{"compound": "amorphous GaZnO_x (Ga/Zn = 2/1)", "system": "O atom (bonded to 1 Ga and 3 Zn at 1.89 to 2.14 Å), undefected host, quenched structure no. 4", "method": "r2SCAN meta-GGA", "remark": "such values missed their lab check; a learned potential made the glass", "nuclear quadrupole coupling constant C_Q of ¹⁷O [MHz]": 2.82, "quadrupolar asymmetry parameter η_Q": 0.50}
{"compound": "amorphous GaZnO_x (Ga/Zn = 1/5)", "system": "O atom (bonded to 4 Zn at 1.96 to 2.00 Å) (the higher in coupling of 2 such), undefected host, quenched structure no. 4", "method": "r2SCAN meta-GGA", "remark": "such values missed their lab check; a learned potential made the glass; the sign means little, as η is near 1", "nuclear quadrupole coupling constant C_Q of ¹⁷O [MHz]": -1.57, "quadrupolar asymmetry parameter η_Q": 0.97}
{"compound": "amorphous In-Ga-Zn oxide (In:Ga:Zn = 1:3:6)", "system": "O atom (bonded to 1 Ga and 2 Zn; to 1 Ga and 3 Zn without the defect; 3.13 Å from the defect) at interstitial H (charge +1; as a hydroxyl; nearest metals Zn at 2.3 Å, Zn at 2.4 Å, Zn at 2.5 Å, Zn at 2.6 Å and In at 2.8 Å)", "method": "LAK on r2SCAN geometries", "remark": "such values missed their lab check; a learned potential made the glass; includes a lasting rearrangement of the glass; the sign means little, as η is near 1", "nuclear quadrupole coupling constant C_Q of ¹⁷O [MHz]": -4.14}
{"compound": "amorphous 1:3:2 indium-gallium-zinc oxide", "system": "O atom (bonded to 2 Ga and 1 Zn; 3.01 Å from the defect) at an O vacancy (charge +2; the missing O was bonded to 2 Ga and 1 Zn; nearest metals Ga at 1.9 Å, Zn at 2.6 Å, Ga at 2.6 Å, Ga at 3.3 Å and Zn at 3.4 Å)", "method": "r2SCAN meta-GGA", "remark": "such values missed their lab check; a learned potential made the glass", "nuclear quadrupole coupling constant C_Q of ¹⁷O [MHz]": 4.00, "quadrupolar asymmetry parameter η_Q": 0.78}
{"compound": "amorphous InZnO_x (In/Zn = 2/1)", "system": "O atom (bonded to 3 In and 1 Zn; 3.84 Å from the defect) at interstitial H (charge -1; as a hydroxyl; nearest metals Zn at 2.5 Å, Zn at 2.6 Å, Zn at 2.6 Å, In at 2.7 Å and In at 2.8 Å)", "method": "r2SCAN meta-GGA", "remark": "such values missed their lab check; a learned potential made the glass; it may ionize in a larger cell; metals trap two of the electrons, and in HSE06 such forms are almost never as stable as charge +1", "nuclear quadrupole coupling constant C_Q of ¹⁷O [MHz]": -1.96, "quadrupolar asymmetry parameter η_Q": 0.55}
{"compound": "amorphous GaZnO_x (Ga/Zn = 5/1)", "system": "O atom (bonded to 3 Ga; 3.70 Å from the defect) at interstitial H (charge +1; as a hydroxyl; nearest metals Ga at 2.5 Å, Ga at 2.6 Å, Ga at 2.6 Å, Ga at 2.7 Å and Ga at 3.3 Å)", "method": "HSE06 on r2SCAN geometries", "remark": "such values missed their lab check; a learned potential made the glass; includes a lasting rearrangement of the glass", "nuclear quadrupole coupling constant C_Q of ¹⁷O [MHz]": 5.24}
{"compound": "amorphous In-Zn oxide (In:Zn = 1:1)", "system": "O atom (bonded to 2 In and 1 Zn; 1.81 Å from the defect) at interstitial H (charge +1; as a hydroxyl; nearest metals In at 2.6 Å, In at 2.7 Å, In at 2.8 Å, Zn at 3.0 Å and In at 3.1 Å)", "method": "r2SCAN meta-GGA", "remark": "such values missed their lab check; a learned potential made the glass", "nuclear quadrupole coupling constant C_Q of ¹⁷O [MHz]": 3.80, "quadrupolar asymmetry parameter η_Q": 0.66}
{"compound": "amorphous 2:1:3 indium-gallium-zinc oxide", "system": "O atom (bonded to 1 In and 2 Ga at 1.88 to 2.17 Å), undefected host, quenched structure no. 6", "method": "r2SCAN meta-GGA", "remark": "such values missed their lab check; a learned potential made the glass", "nuclear quadrupole coupling constant C_Q of ¹⁷O [MHz]": 4.81, "quadrupolar asymmetry parameter η_Q": 0.25}
{"compound": "amorphous In-Ga oxide (In:Ga = 1:2)", "system": "O atom (bonded to 2 In and 1 Ga at 1.79 to 2.17 Å) (the lower in coupling of 2 such), defect-free, quenched sample 3", "method": "HSE06 on r2SCAN geometries", "remark": "such values missed their lab check; a learned potential made the glass", "nuclear quadrupole coupling constant C_Q of ¹⁷O [MHz]": -3.79}
{"compound": "amorphous GaZnO_x (Ga/Zn = 1/2)", "system": "O atom (neighbours Zn at 1.93 Å (which has 4 O), Zn at 1.98 Å (4 O), Zn at 2.05 Å (5 O), Zn at 2.15 Å (4 O); 2.5 Å from the defect) at interstitial H (charge -1; as H on metal; nearest metals Zn at 1.6 Å, Zn at 1.7 Å, Zn at 2.0 Å, Zn at 2.7 Å and Zn at 3.4 Å)", "method": "r2SCAN meta-GGA", "remark": "such values missed their lab check; a learned potential made the glass; usually not the lowest form at this charge", "nuclear quadrupole coupling constant C_Q of ¹⁷O [MHz]": -3.07, "quadrupolar asymmetry parameter η_Q": 0.85}
{"compound": "amorphous 1:1:2 indium-gallium-zinc oxide", "system": "O atom (bonded to 2 In and 2 Zn; 3.69 Å from the defect) at interstitial H (charge -1; as H on metal; nearest metals Ga at 1.7 Å, Zn at 1.8 Å, Zn at 2.3 Å, Ga at 2.4 Å and Ga at 3.5 Å)", "method": "LAK on r2SCAN geometries", "remark": "such values missed their lab check; a learned potential made the glass; usually not the lowest form at this charge", "nuclear quadrupole coupling constant C_Q of ¹⁷O [MHz]": 1.78}
{"compound": "amorphous InGaO_x (In/Ga = 3/1)", "system": "O atom (bonded to 2 In and 1 Ga; 2.52 Å from the defect) at an O vacancy (charge +2; the missing O was bonded to 3 In and 1 Ga; nearest metals In at 2.1 Å, In at 2.2 Å, In at 2.6 Å, Ga at 2.6 Å and In at 3.6 Å)", "method": "LAK on r2SCAN geometries", "remark": "such values missed their lab check; a learned potential made the glass", "nuclear quadrupole coupling constant C_Q of ¹⁷O [MHz]": 5.49}
{"compound": "amorphous 5:1:6 indium-gallium-zinc oxide", "system": "O atom (bonded to 3 In and 1 Zn; 2.68 Å from the defect) at interstitial H (charge -1; as H on metal; nearest metals In at 1.9 Å, In at 2.1 Å, Zn at 2.7 Å, Zn at 2.9 Å and In at 3.1 Å)", "method": "r2SCAN meta-GGA", "remark": "such values missed their lab check; a learned potential made the glass; usually not the lowest form at this charge", "nuclear quadrupole coupling constant C_Q of ¹⁷O [MHz]": -1.21, "quadrupolar asymmetry parameter η_Q": 0.20}
{"compound": "amorphous In-Ga-Zn oxide (In:Ga:Zn = 2:3:1)", "system": "O atom (bonded to 1 In, 2 Ga and 1 Zn; 2.37 Å from the defect) at an O vacancy with one H 2.9 Å away (charge -1; as H on metal; the missing O was bonded to 2 In and 2 Ga; the metals nearest to the vacant site are Zn at 0.9 Å, In at 2.2 Å, In at 2.4 Å, Ga at 2.6 Å and Zn at 3.4 Å)", "method": "LAK on r2SCAN geometries", "remark": "such values missed their lab check; a learned potential made the glass; metals trap two of the electrons, and in HSE06 such forms are almost never as stable as charge +1", "nuclear quadrupole coupling constant C_Q of ¹⁷O [MHz]": -3.83}
{"compound": "amorphous InZnO_x (In/Zn = 1/5)", "system": "O atom (bonded to 1 In and 3 Zn; 2.86 Å from the defect) at interstitial H (charge +1; as a hydroxyl; nearest metals Zn at 2.3 Å, Zn at 2.4 Å, In at 2.5 Å, In at 2.7 Å and Zn at 2.9 Å)", "method": "HSE06 on r2SCAN geometries", "remark": "such values missed their lab check; a learned potential made the glass", "nuclear quadrupole coupling constant C_Q of ¹⁷O [MHz]": 1.93}
{"compound": "amorphous 3:2:1 indium-gallium-zinc oxide", "system": "O atom (bonded to 1 In and 2 Ga at 1.83 to 2.10 Å), undefected host, quenched structure no. 4", "method": "r2SCAN meta-GGA", "remark": "such values missed their lab check; a learned potential made the glass", "nuclear quadrupole coupling constant C_Q of ¹⁷O [MHz]": 4.81, "quadrupolar asymmetry parameter η_Q": 0.13}
{"compound": "amorphous InZnO_x (In/Zn = 1/3)", "system": "O atom (neighbours Zn at 2.00 Å (which has 3 O), Zn at 2.04 Å (4 O), In at 2.12 Å (5 O), In at 2.17 Å (6 O); 2.07 Å from the defect) at an O vacancy holding one H (charge +1; as H on metal; the missing O was bonded to 3 In and 1 Zn; nearest metals In at 2.0 Å, In at 2.3 Å, Zn at 2.6 Å, In at 2.7 Å and In at 3.6 Å)", "method": "r2SCAN meta-GGA", "remark": "such values missed their lab check; a learned potential made the glass", "nuclear quadrupole coupling constant C_Q of ¹⁷O [MHz]": -3.20, "quadrupolar asymmetry parameter η_Q": 0.72}
{"compound": "amorphous 2:1:2 indium-gallium-zinc oxide", "system": "O atom (bonded to 3 In and 1 Zn; 2.97 Å from the defect) at interstitial H (charge +1; as a hydroxyl; nearest metals Zn at 2.4 Å, Zn at 2.4 Å, In at 2.5 Å, In at 2.6 Å and Ga at 2.7 Å)", "method": "LAK on r2SCAN geometries", "remark": "such values missed their lab check; a learned potential made the glass; the sign means little, as η is near 1", "nuclear quadrupole coupling constant C_Q of ¹⁷O [MHz]": -1.52}
{"compound": "amorphous In-Ga-Zn oxide (In:Ga:Zn = 1:4:1)", "system": "O atom (bonded to 1 In, 2 Ga and 1 Zn at 1.97 to 2.31 Å), defect-free, quenched sample 4", "method": "HSE06 on r2SCAN geometries", "remark": "such values missed their lab check; a learned potential made the glass", "nuclear quadrupole coupling constant C_Q of ¹⁷O [MHz]": 3.44}
{"compound": "amorphous InGaO_x (In/Ga = 1/5)", "system": "O atom (bonded to 3 Ga at 1.84 to 1.97 Å), undefected host, quenched structure no. 3", "method": "r2SCAN meta-GGA", "remark": "such values missed their lab check; a learned potential made the glass", "nuclear quadrupole coupling constant C_Q of ¹⁷O [MHz]": 5.26, "quadrupolar asymmetry parameter η_Q": 0.64}
{"compound": "amorphous 3:1:2 indium-gallium-zinc oxide", "system": "O atom (bonded to 2 In and 2 Ga; 3.86 Å from the defect) at an O vacancy (charge +2; the missing O was bonded to 4 In; nearest metals In at 2.3 Å, In at 2.4 Å, In at 2.5 Å, In at 2.6 Å and Ga at 3.5 Å)", "method": "LAK on r2SCAN geometries", "remark": "such values missed their lab check; a learned potential made the glass", "nuclear quadrupole coupling constant C_Q of ¹⁷O [MHz]": 3.60}
{"compound": "amorphous 1:1:4 indium-gallium-zinc oxide", "system": "O atom (bonded to 2 In and 2 Zn; 3.33 Å from the defect) at an O vacancy holding one H (charge -1; as H on metal; the missing O was bonded to 1 In, 1 Ga and 2 Zn; nearest metals Ga at 1.9 Å, Zn at 2.1 Å, In at 2.4 Å, Zn at 2.6 Å and In at 3.3 Å)", "method": "LAK on r2SCAN geometries", "remark": "such values missed their lab check; a learned potential made the glass; it may ionize in a larger cell; metals trap two of the electrons, and in HSE06 such forms are almost never as stable as charge +1", "nuclear quadrupole coupling constant C_Q of ¹⁷O [MHz]": 2.42}
{"compound": "amorphous InGaZnO4 (cooled at 270 K/ps)", "system": "O atom (bonded to 1 In, 1 Ga and 2 Zn; 3.06 Å from the defect) at an O vacancy with one H 4.0 Å away (charge +1; as H on metal; the missing O was bonded to 1 In and 2 Zn; the metals nearest to the vacant site are Zn at 1.8 Å, In at 2.2 Å, Zn at 2.3 Å, In at 2.8 Å and Ga at 3.1 Å)", "method": "LAK on r2SCAN geometries", "remark": "such values missed their lab check; a learned potential made the glass; includes a lasting rearrangement of the glass", "nuclear quadrupole coupling constant C_Q of ¹⁷O [MHz]": 1.90}
{"compound": "amorphous In-Ga oxide (In:Ga = 2:1)", "system": "O atom (bonded to 3 In and 1 Ga; 2.54 Å from the defect) at an O vacancy holding two H (charge 0; as two H on metals; the missing O was bonded to 2 In and 1 Ga; nearest metals Ga at 1.9 Å, In at 2.0 Å, In at 2.1 Å, In at 3.4 Å and In at 3.8 Å)", "method": "LAK on r2SCAN geometries", "remark": "such values missed their lab check; a learned potential made the glass; the structure isn't a minimum in HSE06; includes a lasting rearrangement of the glass", "nuclear quadrupole coupling constant C_Q of ¹⁷O [MHz]": -2.08}